transition-state theory on r2SCAN+rVV10 predicts that the reaction Ru(tmm)(CO)3 → Ru(tmm)(CO)2* + CO* (Ru(tmm)(CO)3 = tricarbonyl(trimethylenemethane)ruthenium) at a full inhibitor layer of acetic acid (bound by AcOH → C2H3O2* + ½ H2; 5.6 per nm²), less one molecule per cell, on bare TiN(100) (1.78 nm² cell, gas at 10 Pa) (remark: not checked against measurements; no saddle was found; the product can fall back, so it assumes a further step that takes 1 s; the products lie above the transition state; with estimated vibrations) has a log10 of net reaction events per site per second at 150 °C, disregarding competing reactions of -12.4, a log10 of net reaction events per site per second at 250 °C, disregarding competing reactions of -12.6 and a log10 of net reaction events per site per second at 350 °C, disregarding competing reactions of -12.7.
transition-state theory on ωB97M-V//r2SCAN+rVV10 gives the reaction O-Mo(NtBu)2(NMe2)* + NH3 → O-Mo(NtBu)2(NH2)* + HNMe2 (co-reactant's ligand exchange; following O-H* + Mo(NtBu)2(NMe2)2 → O-Mo(NtBu)2(NMe2)* + HNMe2; the grafted Mo is bonded to one O of the surface) on α-cristobalite SiO2(101) surface with a single-silanol density of 4.9 nm⁻² (1.63 nm² cell) (remark: r2SCAN+rVV10 missed its lab check on barriers; a higher saddle may lie on the way; a lower path may exist) a log10 of the rate coefficient in s⁻¹ for crossing the barrier out of the adsorbed state at 300 °C of 3.2 and a log10 of the rate coefficient in s⁻¹ for crossing the barrier out of the adsorbed state at 400 °C of 4.5.
RPBE ΔSCF on r2SCAN+rVV10 geometries gives an N atom (bonded to 2 C, and to Ru of the surface) of intact adsorbed 1,2,4-triazole on clean (0001) surface of ruthenium (coverage 0.99 per nm²) (remark: not checked against measurements) a core-level N 1s binding-energy shift (relative to N bonded to 2 C in gaseous triazole, after adding the adsorbate-free surface's work function) of -1.65 eV.
DD-r2SCAN predicts that the Mg_Hf-N_O associate in o-HfO2 in Pca2_1, #29 (in its lowest form at each charge) (remark: not checked against measurements) has a lowest of the three principal elastic dipole components, charge +3, Fermi level pinned to the VBM (positive = lattice dilation) of 3.2 eV, a P2 (principal elastic dipole components ordered P1 ≤ P2 ≤ P3, positive = expansive), q = +3, EF = E_VBM of 6.7 eV and an elastic dipole tensor, max. principal value (q = +3, EF at VBM, > 0 for expansion) of 19.0 eV.